Computed values

formula; symmetry; theory; remark; mixing energy relative to Hf2GeSi3 and Zr2GeSi3 in the C2 structure [meV/atom]
Hf3ZrGe2Si6; C2; r2SCAN meta-GGA; doubtful: it includes the strain energy of another functional's geometry; 0.415
Ge2HfSi6Zr3; C2; GGA-PBE; doubtful: it includes the strain energy of another functional's geometry; -0.095